First-principles data

LDA run on monoclinic ZrO2 (P21/c) alloyed with Ba and Ta at 3.12% and 6.25% of the metal sites, respectively, stress-free, one quasi-random Zr29Ta2BaO64 cell (remark: not checked against measurements) finished: calculated band gap (counting any defect levels) = 3.23 eV
r²SCAN run on amorphous oxide with a metal composition of In:Ga:Zn = 1:2:1, 18 In atoms, defect-free, quenched sample 3 (remark: such values missed their lab check, which had only other elements; a learned potential made the glass) finished: mean size of the quadrupole coupling C_Q of ¹¹⁵In (over all) = 221 MHz, mean size of the quadrupole coupling C_Q of ¹¹⁵In (over the 7 bonded to 5 O) = 219 MHz, mean size of the quadrupole coupling C_Q of ¹¹⁵In (over the 11 bonded to 6 O) = 222 MHz
LAK on r2SCAN geometries run on amorphous indium gallium oxide with an atomic In:Ga ratio of 1:5, Ga atom (bonded to 5 O; 3.59 Å from the defect) at interstitial H (charge +1; as a hydroxyl; nearest metals Ga at 2.3 Å, Ga at 2.6 Å, Ga at 2.6 Å, Ga at 2.7 Å and Ga at 2.9 Å) (remark: such values missed their lab check; a learned potential made the glass) finished: quadrupole coupling C_Q of ⁷¹Ga = 17.7 MHz
HSE06 on r2SCAN+rVV10 geometries run on ZrO2:Si (6.25 cat%) in the monoclinic P21/c phase, clamped to the polar phase's (111) plane at +1% biaxial strain, in its own lowest orientation, one quasi-random Zr30Si2O64 cell (remark: not checked against measurements; the polar phase is strongly distorted; the monoclinic phase is strongly distorted) finished: energy relative to the polar Pca21 film = 24.6 meV per formula unit
r2SCAN with HSE06 band edges run on monoclinic HfO2 (P21/c), As on O's site, on the 4e site with 3 Hf + 1 O neighbours at a mean 2.19 Å, with the pure elements as reservoirs (remark: not checked against measurements) finished: formation energy with Fermi level in mid gap = 8.70 eV, most stable charge with Fermi level in mid gap = 1 e
transition-state theory on r2SCAN+rVV10 run on clean TiN(100) surface, reaction MoF6 → MoF5* + F* at a full inhibitor layer of pyridine (bound by pyridine → C5H4N* + ½ H2; 4.5 per nm²), less one molecule per cell,, 1.78 nm² cell, gas at 10 Pa (remark: not checked against measurements; from a constrained structure, not a true saddle; its electronic state is in doubt; the adsorbed precursor is ionized, so this holds only at about one per cell; the rate leaves out the wait in a deeper state, so may be far too fast; the top may be a constrained point on the way into the layer; with estimated vibrations) finished: log10 of the forward rate per site in s⁻¹, ignoring the reverse reaction (400 °C) = 4.1
scalar-relativistic ωB97M-V run on scandium–tellurium neutral-atom pair in isolation, lowest electronic state found, relative to the separate atoms (remark: not checked against measurements) finished: interaction energy (0.25 Å apart) = 11137.7 eV, interaction energy (0.3 Å apart) = 7220.9 eV, interaction energy (0.35 Å apart) = 4870.3 eV, interaction energy (0.4 Å apart) = 3421.3 eV, interaction energy (0.45 Å apart) = 2489.2 eV, interaction energy (0.5 Å apart) = 1860.3 eV
r²SCAN run on 3C-GaP, Ru atom occupying a Ga lattice site, net spin 1 μB at charge 0 and 2 μB at charge -1 (remark: the spin is unsure; such energies were too low in their lab check) finished: vertical emission energy if radiative (electron capture at charge 0) = 0.50 eV, vertical photoionization energy (electron release from charge -1) = 0.83 eV, vertical emission energy if radiative (hole capture at charge -1) = 1.02 eV, vertical photoionization energy (hole release from charge 0) = 1.35 eV
r2SCAN + transition-state theory run on missing oxygen atom in amorphous In-Ga-Zn oxide with In, Ga and Zn in the atomic ratio 4:2:3, 168-atom sample no. 5 (remark: a learned potential made the glass; not checked against measurements) finished: log10 of the defect's diffusivity in cm²/s (at 100 °C, Fermi level at the conduction band minimum, with trapping at charge 0) = -20.8, log10 of the defect's diffusivity in cm²/s (at 200 °C, Fermi level at the conduction band minimum, with trapping at charge 0) = -16.8, log10 of the defect's diffusivity in cm²/s (at 300 °C, Fermi level at the conduction band minimum, with trapping at charge 0) = -14.1, log10 of the defect's diffusivity in cm²/s (at 400 °C, Fermi level at the conduction band minimum, with trapping at charge 0) = -12.2
r2SCAN+rVV10 run on polar Pca2₁ ZrO2 containing Al on 6.25% of cation sites together with compensating O-site vacancies on 1.56% of O sites, (001) film at +2% biaxial strain, one quasi-random Zr30Al2O63 cell, single domain, axis 1 the long one and 3 along the polarization as counted from fluorite (remark: the polar phase is strongly distorted) finished: clamped-ion piezoelectric constant e33 = 0.50 C/m², internal-strain part of the piezoelectric constant e33 = -2.13 C/m², clamped-ion elastic constant C33 = 410 GPa
r2SCAN + T-matrix and Boltzmann transport run on corundum-type Ga2O3, Sb atom occupying a Ga lattice site, neutral, 1e20 defects/cm³ (remark: this method missed its lab check) finished: mean phonon-defect scattering rate from the force-constant change alone (1.5 THz) = 0.99 ns⁻¹, mean phonon-defect scattering rate from the force-constant change alone (2 THz) = 3.3 ns⁻¹, mean phonon-defect scattering rate from the force-constant change alone (3 THz) = 25 ns⁻¹, mean phonon-defect scattering rate from the force-constant change alone (4 THz) = 90 ns⁻¹, mean phonon-defect scattering rate from the force-constant change alone (6 THz) = 40 ns⁻¹, mean phonon-defect scattering rate from the force-constant change alone (8 THz) = 88 ns⁻¹
HSE06 on r2SCAN geometries run on reduced-density amorphous InGaZnO4 (ρ = 4.75 g cm⁻³), Zn atom (bonded to 4 O; 2.56 Å from the defect) at an O vacancy holding one H (charge +1; as H on metal; the missing O was bonded to 2 Ga and 1 Zn; nearest metals Zn at 2.0 Å, Ga at 2.5 Å, Ga at 3.3 Å, In at 3.6 Å and In at 3.7 Å) (remark: such values missed their lab check; a learned potential made the glass; includes a lasting rearrangement of the glass) finished: quadrupole coupling C_Q of ⁶⁷Zn = 30.0 MHz
RPBE + harmonic transition-state theory on rescaled rev-vdW-DF2 geometries and vibrations run on penetration of atomic oxygen into the silicon-terminated (111) surface of C54-phase TiSi2, axes a < b < c, the most weakly bound atom of an adsorbed layer of 10.3 O atoms/nm² (7 per cell), with the others left on the surface, from its most stable site on the surface to that up to 2.15 Å deep (remark: not checked against measurements; the clean surface is partly reconstructed; metastable, as a structure with one of the layer's atoms under the surface lies lower) finished: log10 of the rate constant in s⁻¹ (200 °C) = -19.0, log10 of the rate constant in s⁻¹ (300 °C) = -13.5, log10 of the rate constant in s⁻¹ (400 °C) = -9.6
GGA-PBEsol run on Al at the Ru(0001)/β-Si3N4(0001) coincidence interface, one solute atom per 1.58 nm², matched at 25:3 surface cells, rotated by 30°, Si3N4 strained by 2.6% and 2.6% (remark: the same calculation in r2SCAN missed its lab check; an idealized interface, with no sites tried inside the Si3N4; includes a transfer of charge that parted faces wouldn't have) finished: Rice-Wang change in the work of separation per solute atom (negative if embrittling) (solute on the Si3N4 fracture surface) = 1.55 eV
RPBE on rescaled r2SCAN geometries run on AlIr (Pm-3m, cubic), freestanding (110) thin film (t = 1.06 nm), 5 atomic layers, with 7.9 F atoms/nm² adsorbed in an ordered layer on the top face, 300 K, current along [001] (remark: not checked against measurements) finished: ballistic conductance per width (Fermi level shifted by -0.2 eV) = 9.93 G₀/nm, ballistic conductance per width (Fermi level shifted by -0.1 eV) = 9.60 G₀/nm, ballistic conductance per width (Fermi level shifted by +0.1 eV) = 8.61 G₀/nm, ballistic conductance per width (Fermi level shifted by +0.2 eV) = 7.63 G₀/nm
r²SCAN run on Ta substituting for Ni at the Σ5 (310)[001] symmetric tilt grain boundary in CsCl-type NiAl, 3.86 solute atoms per nm² finished: shortest Ta-Ni distance = 2.68 Å, shortest Ta-Al distance = 2.77 Å, shortest Ta-Ta distance = 2.86 Å, expansion normal to the boundary, relative to the clean one = 0.30 Å
HISS run on nitrogen substituting for oxygen in amorphous indium gallium zinc oxide (In:Ga:Zn = 4:1:1), at an O site originally bonded to In at 2.04 Å, In at 2.09 Å, In at 2.12 Å (remark: a learned potential made the glass; not checked against measurements, and a related check on crystals missed; a single hole may be bound too weakly; one site in one model) finished: transition level below conduction band (+1/0) = 1.33 eV, transition level below conduction band (0/-1) = 0.20 eV, transition level above valence band (+1/0) = 1.88 eV, transition level above valence band (0/-1) = 3.00 eV
B3LYP-D4/C-PCM run on aqueous Ge(OH)3-Cl, before any attack on the bond shown by the dash finished: Ge-Cl distance (bond to the leaving group) = 2.171 Å
r2SCAN-D4//ωB97X-D3(BJ) run on gaseous Mo(OMe)4⁻, quartet, anion of: tetramethoxomolybdenum (remark: a ground state's spin is unsure) finished: electronic energy of the doublet relative to the quartet = 0.20 eV
PBE0-D3(BJ)/SMD//B3LYP-D4 run on aqueous Si-O scission with HF as the etching species (Si(OSiH3)(OH)2-OSiH3 cluster for SiO2), 2 further explicit waters, etchant at 1 mol/L, associative path (remark: this method missed its lab check; in ωB97M-V/SMD it lies below a neighboring minimum, so is no barrier from that side) finished: Gibbs energy of the second transition state relative to the separated reactants (H transfer, 25 °C) = 47.9 kJ/mol
r2SCAN+rVV10//rev-vdW-DF2 run on reaction of adsorbed HCl with adsorbed O to give adsorbed OH and adsorbed Cl on the (111) surface of Al3Sc terminated by both Al and Sc (remark: the same calculation in rev-vdW-DF2 missed its lab check) finished: activation barrier from the separately adsorbed reactants = 0.15 eV
PBEsol + Landauer transport run on F at the Σ11 (332)[1-10] symmetric tilt grain boundary in bcc Mo, interstitial, 4.3 solute atoms per nm² (remark: the same calculation in r2SCAN missed its lab check on pure metals' clean boundaries; may not be converged) finished: specific resistance added to the clean boundary's = 0.126 fΩ m², specific resistance = 1.01 fΩ m², mean electron reflection probability = 55.8 %, Landauer conductance per area = 0.5511 ×10¹⁵ S/m²
optB88-vdW//rev-vdW-DF2 run on formation of Ru(acac)2* + acac* from Ru(acac)3* on Ru(10-11), acac: acetylacetonate (remark: the same calculation in rev-vdW-DF2 missed its lab check; close to its periodic image, so may depend on the cell's size) finished: activation barrier from the adsorbed reactant = 0.43 eV
a collision-limit estimate on r2SCAN-D4//PBE0-D3(BJ) run on gas-phase reaction TeMe(SH) → TeMe + SH (remark: not checked against measurements; spin-orbit coupling is treated only roughly) finished: log10 of an upper bound on the high-pressure rate constant in s⁻¹ (200 °C) = -7.2, log10 of an upper bound on the high-pressure rate constant in s⁻¹ (300 °C) = -3.0, log10 of an upper bound on the high-pressure rate constant in s⁻¹ (400 °C) = -0.1